Computed values

cubic cadmium hafnium nitride CdHf₃N₄ (Pm3̄m) by PBEsol → bulk modulus 253 GPa
rhombohedral In₂SeS (R3m) by PBEsol+D3 → bulk modulus 37 GPa
orthorhombic Cu₂SiTe₃ (Cmc2₁) by SevenNet-0 (machine-learned potential) → bulk modulus 49 GPa
Pd3AgCu2 (P-3m1) by PBEsol → bulk modulus 176 GPa
In4AsPSb2 (Cm) by PBEsol → bulk modulus 50 GPa
triclinic GaPOSeS₂ (P1) by PBEsol → bulk modulus 24 GPa
cubic CaPd₇ intermetallic (Fm3̄m) by SG4 → bulk modulus 159 GPa
trigonal Sn₂SSe₂Te (P3m1) by rVV10 → bulk modulus 36 GPa
trigonal manganese nickel palladium selenide MnNiPdSe₆ (P312) by rVV10 (remark: not the ground state) → bulk modulus 54 GPa
monoclinic Rh₃Pt₆ZnCd₂ intermetallic (C2/m) by PBEsol → bulk modulus 234 GPa
trigonal RbGaGeBr₆ (P312) by PBEsol → bulk modulus 14 GPa
tetragonal MgZrZn₆ intermetallic (P4/mmm) by PET-OMat-S (machine-learned potential) → bulk modulus 73 GPa
trigonal Be₃Mg₅S₆Se₂ (P3m1) by MACE-MPA-0 (machine-learned potential) → bulk modulus 61 GPa
tetragonal Zr₂Au₃Ag intermetallic (P4mm) by PBEsol → bulk modulus 157 GPa
Sn3SSe5 (P3m1) by rev-vdW-DF2 → bulk modulus 33 GPa
orthorhombic manganese cobalt boride Mn₂CoB₂ (Cmmm) by PET-OMat-S (machine-learned potential) → bulk modulus 212 GPa